Calculated properties

HISS run on Rh3Cu7 (space group C2/m), (110) facet, 3.5 Å slab (remark: doubtful: it includes the strain energy of another functional's geometry) finished: surface energy per unit area = 1.77 J m-2
PET-OMat-S (machine-learned potential) run on MgLaRu2Ge2 (space group P4mm), neutral Ge antisite on the Mg site, 24-atom supercell, referenced to the pure elements finished: energy of formation = 0.68 eV
HSE06 run on K2YSbS4 (space group P2/m), neutral Y-on-Sb antisite, 32-atom cell finished: calculated max. energy gap near EF = 2.659 eV, calculated E_LUMO − E_HOMO = 2.659 eV
GGA-PBEsol run on HfTaW2Si2 (space group Fmm2), neutral Ta antisite on the W site, 36-atom supercell, referenced to the pure elements finished: energy of formation = -0.67 eV
HISS run on Cr2CoB2 (space group P4/mbm), (101) facet, 9.1 Å slab finished: electronic density of states near the Fermi level (within about 0.2 eV) = 0.117 states/eV per atom, spin polarization near the Fermi level = -10.56 %, largest single-site spin moment (m_max) = 3.492 μ_B
rMS-RPBEl run on SnNb2MoS8 (space group P3m1) finished: electronic density of states near the Fermi level (within about 0.4 eV) = 0.275 states/eV per atom, spin polarization near the Fermi level = -28.42 %, largest single-site spin moment (m_max) = 0.469 μ_B
r²SCAN run on Y6ZnGeN8 (space group P-42m) finished: unit-cell parameter a = 5.107 Å, c-axis length = 10.10 Å
MACE-MPA-0 (machine-learned potential) run on Zr4InGeN2 (space group P-6m2) finished: lowest q = 0 optical phonon frequency ν_opt (minus sign if imaginary) = 66.93 cm^-1
r²SCAN run on K2CrOF5 (space group C2/c), neutral missing K atom, 36-atom supercell, referenced to the pure elements finished: energy of formation = 6.02 eV
vdW-DF3-opt1 run on Sr2MgPt2Sn3 (space group Cm), (010) facet, 6.6 Å slab (remark: doubtful: it includes the strain energy of another functional's geometry) finished: surface energy per unit area = 1.05 J m-2
GGA-PBEsol run on Ti3IrCo2 (space group P-3m1), Mn substitutional on Co (site 2 of 3), 1-in-12 replacement finished: unit-cell parameter a = 4.238 Å, c-axis length = 10.39 Å, doped-site bond distance d_avg, averaged over the 14 nearest neighbours = 2.779 Å, volumetric strain based on volume per atom = -0.125 %
HSE06 run on VPdAu (space group I4mm), (110) facet, 3.9 Å slab (remark: doubtful) finished: largest single-site spin moment (m_max) = 2.355 μ_B
r²SCAN run on Sc6Sn2O (space group Fm-3m), (111) surface, 20.5 Å film finished: surface energy per unit area = 1.19 J m-2
LAK run on Li2CaI4 (space group C2/m) finished: calculated band gap = 4.46 eV
r²SCAN run on zinc-blende GaAs (space group F-43m), Sb substituting for Ga, 3.7% Sb (remark: doubtful: the k-mesh, or the interpolation on it, may be too coarse) finished: doped-site bond distance d_avg, averaged over the 4 nearest neighbours = 2.710 Å
GGA-PBEsol run on LaAu6Si2 (space group P4/mmm), Ge substituting for Si, 1 in 8 finished: substitution energy E_sub = 0.31 eV
MACE-MPA-0 (machine-learned potential) run on MnCu4S5 (space group I-4), (100) surface, 12.1 Å film finished: surface energy per unit area = 0.39 J m-2
r²SCAN run on Pd7Cu2 (space group C2/m) finished: V/N = 14.2 Å³ per atom
GGA-PBEsol run on 3C-silver, (311) facet, 15.9 Å slab finished: work function φ = 4.33 eV [measured: Ag (Fm-3m): work function = 4.3 eV (bulk)]
MACE-MPA-0 (machine-learned potential) run on ScTa2Ga4 (space group I4/mmm), (101) facet, 12.6 Å slab finished: surface energy per unit area = 1.41 J m-2
optB88-vdW run on Hf4Se (space group I-42d), (100) facet, 8.2 Å slab finished: work function φ = 3.17 eV
r2SCAN+rVV10 run on MoOCl3 (molybdenum oxytrichloride) (space group C2), P substitutional on O, 1-in-6 replacement (remark: doubtful: the result may have an error that comes from the set-up or the analysis) finished: largest single-site spin moment (m_max) = 0.478 μ_B
HSE06+D3(BJ) run on VSb3Se8 (space group R-3m), sheet, 2-layer stack finished: largest single-site spin moment (m_max) = 2.070 μ_B
r²SCAN run on YTi2Rh2 (space group I4/mmm), (100) facet, 6.3 Å slab finished: calculated band gap = 0.00 eV